Computed values

1. RbKW2O6 [No. 225]: PET-OMAD-S (machine-learned potential) volume 12 Å³ per atom
2. LaI [No. 194], (11-20) facet, slab thickness = 6.0 Å: DFT (PBE) calculated band gap E_g 0.0 eV
3. LaGa2, (11-20)-cut slab, approximately 8 Å thick, with Ge on the outermost Ga sites: DFT (PBEsol) (remark: doubtful) DOS within ~0.2 eV of E_F 0.528 states/eV per atom
4. ordered Ge0.5Si0.5O2 [No. 12]: PBE+D3 (remark: doubtful: it includes the strain energy of another functional's geometry) formation energy from the elements -2.1 eV atom⁻¹
5. In4Al4As7Sb [No. 6]: DFT (PBE) lattice parameter a 8.496 Å, b 4.256 Å, cell length c 12.02 Å
6. SiO2 [C2], As substituting for O (site 5 of 5), 1 in 24: WC net spin magnetization integrated over the cell 1 Bohr magnetons, maximum spin magnetic moment on a single atom 0.750 Bohr magnetons
7. Ga5AlSb6 [P3m1], neutral Sb vacancy (site 4 of 6), 36-atom cell: PBE+D4 calculated HOMO-LUMO energy gap ΔE_HL 0.000 eV
8. InGaSeTe [No. 187], Sn substituting for Ga, -0.5% biaxial strain in the (0001) plane (indexed on the ordered cell), 1 in 8: optB88-vdW (remark: doubtful: the moment doesn't fit the electron count, so bands are partly filled on this k-mesh) calculated HOMO-LUMO energy gap ΔE_HL 0.000 eV